Simulation summary

r²SCAN+rVV10 + spin-orbit coupling predicts that W-substitutional Cr in freestanding ML 2H-WSe2 (remark: such values missed their lab check) has an acceptor ionization energy (0/1−) of 1.17 eV, a (0/1−) defect level below the bottom of the conduction band of 0.24 eV, an ε(0/-1) vs. vacuum of -3.92 eV, a (1−/2−) defect level above the top of the valence band of 2.10 eV, a (1−/2−) defect level below the bottom of the conduction band of -0.69 eV and an ε(-1/-2) vs. vacuum of -2.99 eV.
G0W0 from r²SCAN + r²SCAN relaxation energies gives a germanium-on-beryllium substitution (GeBe) in α-BeO (remark: a charge may not be stable; the host's gap may be too narrow; not converged with the cell's size; not checked against measurements) a (1+/0) defect level above the top of the valence band of 5.78 eV.
HSE06 predicts that a vacancy of Te beside a vacancy of Te across the layer in free-standing monolayer 2H-WTe2 (remark: such values missed their lab check) has an acceptor ionization energy (0/1−) of 1.33 eV, a (0/1−) defect level below the bottom of the conduction band of 0.20 eV and an ε(0/-1) vs. vacuum of -3.67 eV.
r²SCAN+rVV10 + spin-orbit coupling predicts that Cl substituting for Bi in free-standing monolayer BiOCl (remark: one charge is never the lowest in HSE06 (negative U); such values missed their lab check) has a (2+/1+) defect level above the top of the valence band of 0.33 eV, a (2+/1+) defect level below the bottom of the conduction band of 2.52 eV, an ε(+2/+1) vs. vacuum of -7.41 eV, a (1+/0) defect level above the top of the valence band of 0.14 eV, a donor ionization energy (1+/0) of 2.71 eV and an ε(+1/0) vs. vacuum of -7.60 eV.
dielectric-dependent range-separated hybrid r²SCAN gives Li atom adsorbed on the surface of a freestanding 1T-SnS2 monolayer (remark: a shallow level, mostly set by the cell's size; depends on the cell's size; such values missed their lab check) a (1+/0) defect level above the top of the valence band of 2.68 eV, a donor ionization energy (1+/0) of 0.91 eV and an ε(+1/0) vs. vacuum of -5.35 eV.
HSE06 predicts that a barium-on-aluminum substitution (BaAl) in zinc-blende AlAs (F-43m) (remark: not checked against measurements) has an acceptor ionization energy (0/1−) of 1.16 eV and a (0/1−) defect level below the bottom of the conduction band of 0.93 eV.
HSE06 predicts that S-substitutional Hf in freestanding ML 2H-MoS2 (remark: such values missed their lab check) has a (1+/0) defect level above the top of the valence band of 0.39 eV, a donor ionization energy (1+/0) of 1.83 eV, an ε(+1/0) vs. vacuum of -5.99 eV, an acceptor ionization energy (0/1−) of 2.46 eV, a (0/1−) defect level below the bottom of the conduction band of -0.24 eV and an ε(0/-1) vs. vacuum of -3.92 eV.
G0W0 from r²SCAN + r²SCAN+rVV10 relaxation energies predicts that an aluminum-on-germanium substitution (AlGe) in α-GeSe (Pnma) (remark: not converged with the cell's size; not checked against measurements) has a (1+/0) defect level above the top of the valence band of 0.65 eV and an acceptor ionization energy (0/1−) of 0.78 eV.